{"formula": "PtHgSeTe", "sg": "P4/mmm", "xc": "LDA", "D(E) averaged from about 0.2 eV below to about 0.2 eV above EF [states/eV per atom]": 0.511, "Fermi-surface average of vF [10⁵ m/s]": 8.774}
{"formula": "Li6CoMnN4", "sg": "I222", "case": "+0.75% biaxial strain in the (001) plane", "xc": "WC", "remark": "doubtful", "D(E) averaged from about 0.4 eV below to about 0.4 eV above EF [states/eV per atom]": 0.412, "elastic strain energy [meV per atom]": 1.002, "average in-plane stress (σxx + σyy)/2 (tensile > 0) [GPa]": 2.349}
{"formula": "Al₃GaS₆", "sg": "No. 146", "case": "uniaxial [0001] strain of +1.5%", "xc": "PBE", "remark": "without LO-TO splitting", "highest Γ-point phonon frequency [1/cm]": 377}
{"formula": "In₃GaAs₂Sb₂", "sg": "No. 115", "case": "biaxially strained by +1.5% in the (001) plane", "xc": "PBE+D4", "computed band gap [eV]": 0.00}
{"formula": "Zn₃TeO₆", "sg": "No. 146", "xc": "mBJ", "remark": "doubtful", "directionally averaged hole effective mass (harmonic mean) [m0]": 2.268}
{"formula": "MgGa2O4", "sg": "R3m", "xc": "PBE", "V/N [Å^3/atom]": 10.7}
{"formula": "SbScSe₂Te", "sg": "No. 160", "xc": "HSE06", "computed band gap [eV]": 0.77}
{"formula": "NbMoN₂", "sg": "No. 156", "case": "pressure: 12 GPa", "xc": "PBEsol", "relative volume variation [%]": -4.664}
{"formula": "wurtzite HgTe", "case": "biaxially strained by +1.5% in the (112̄0) plane", "xc": "LDA", "lattice constant a [Å]": 4.591, "unit cell dimension c [Å]": 7.594, "density [g/cc]": 7.985, "mean nearest-neighbour distance [Å]": 2.805, "shortest Hg–neighbor distance in the first coordination shell [Å]": 2.805, "longest Hg bond length in the first coordination shell [Å]": 2.819, "expt.": "unstrained HgTe (cubic, F-43m): density = 8120 kg/m³"}
{"formula": "SrPbZr₂O₆", "sg": "No. 25", "case": "[010] axis strained by -3.6%, remaining dimensions unchanged", "xc": "PBE", "remark": "doubtful", "electron band mass [m0]": 1.31}
{"formula": "Li₅AgCl₆", "sg": "No. 12", "case": "+2% biaxial strain parallel to (010), zero out-of-plane strain", "xc": "LDA", "mean nearest-neighbour distance [Å]": 2.530, "shortest Cl–neighbor distance in the first coordination shell [Å]": 2.492, "longest Cl bond length in the first coordination shell [Å]": 2.674}
{"formula": "Sb₄Si₃O₁₂", "sg": "No. 220", "xc": "r2SCAN", "remark": "doubtful: it includes the strain energy of another functional's geometry", "heat of formation [eV/atom]": -2.21}
{"formula": "Al2GaP3", "sg": "Cc", "case": "+1.5% biaxial strain in the (001) plane", "xc": "AM05", "computed min. direct gap [eV]": 1.826}
{"formula": "Al3NSb2", "sg": "I-4m2", "case": "on the lattice of Al3NAs2", "xc": "PBE", "D(E) averaged from about 0.2 eV below to about 0.2 eV above EF [states/eV per atom]": 0.201}
{"formula": "TiO₂", "sg": "No. 154", "case": "uniaxial [11̄00] strain of +1.6%", "xc": "r2SCAN", "electron band mass [m0]": 1.21, "expt.": "unstrained TiO2 (anatase, I41/amd): electron mass = 1 m_e (approximate)"}
{"formula": "AuHgH3", "sg": "Pm-3m", "xc": "PBE", "D(E) averaged from about 0.2 eV below to about 0.2 eV above EF [states/eV per atom]": 0.402}
{"formula": "TaW₅N₆", "sg": "No. 6", "case": "biaxially strained by +0.8% in the (001) plane", "xc": "PBE", "V/N [Å^3/atom]": 10.6}
{"formula": "TaRe", "sg": "No. 65", "case": "uniaxial [010] strain of +0.5%", "xc": "PET-OMat-S (machine-learned potential)", "remark": "without LO-TO splitting", "highest Γ-point phonon frequency [1/cm]": 195}
{"formula": "Al4P3As", "sg": "I-42m", "xc": "r2SCAN", "heat of formation [eV/atom]": -0.72}
{"formula": "ε-FeSi-type NiSi", "xc": "PBEsol", "D(E) averaged from about 0.2 eV below to about 0.2 eV above EF [states/eV per atom]": 0.333}
{"formula": "Al5P4As", "sg": "Imm2", "xc": "GFN1-xTB (tight binding)", "bulk elastic modulus [GPa]": 69}
{"formula": "Cu₂CdZnO₄", "sg": "No. 6", "xc": "MACE-MPA-0 (machine-learned potential)", "bulk elastic modulus [GPa]": 108}
{"formula": "rock-salt CsBr", "sg": "No. 225", "xc": "PBEsol+D3(BJ)", "V/N [Å^3/atom]": 43.6}
{"formula": "NiCu₅Al₂", "sg": "No. 166", "xc": "WC", "D(E) averaged from about 0.2 eV below to about 0.2 eV above EF [states/eV per atom]": 0.315}
{"formula": "BiIn₂SbTe₆", "sg": "No. 160", "case": "+2% biaxial strain parallel to (001), zero out-of-plane strain", "xc": "SevenNet-0+D3(BJ) (machine-learned potential)", "elastic strain energy [meV per atom]": 6.832, "average in-plane stress (σxx + σyy)/2 (tensile > 0) [GPa]": 1.654}
{"formula": "CrNiTe₂", "sg": "No. 164", "xc": "SevenNet-l3i5 (machine-learned potential)", "V/N [Å^3/atom]": 20.4}
{"formula": "Mg2CdZn3Te6", "sg": "P3m1", "xc": "PET-MAD-S 1.6 (machine-learned potential)", "remark": "without LO-TO splitting", "highest Γ-point phonon frequency [1/cm]": 295}
{"formula": "LaPb₂TaO₆", "sg": "No. 146", "case": "ordering with R3 symmetry, 59% of pairs unlike", "xc": "LAK", "remark": "doubtful: it includes the strain energy of another functional's geometry", "energy relative to the R3̄ ordering with 73% unlike pairs [meV per atom]": 21.99}
{"formula": "ScInN₂", "sg": "No. 156", "case": "biaxially strained by -1% in the (0001) plane", "xc": "PBEsol", "lattice constant a [Å]": 3.501, "unit cell dimension c [Å]": 5.530, "density [g/cc]": 5.313, "mean nearest-neighbour distance [Å]": 2.105, "shortest N–neighbor distance in the first coordination shell [Å]": 2.092, "longest N bond length in the first coordination shell [Å]": 2.174}
{"formula": "Ge2SnSe2Te", "sg": "Imm2", "case": "+4.5% shear strain between [001] and [100]", "xc": "HSE03", "remark": "doubtful: the step to a band edge, which was taken from another method's bands, may not hold here", "computed min. direct gap [eV]": 0.325}
{"formula": "TaWMo₂", "sg": "No. 225", "xc": "PBE", "V/N [Å^3/atom]": 16.4}
{"formula": "NaCuCl2", "sg": "P4/mmm", "xc": "PBE", "heat of formation [eV/atom]": -1.01}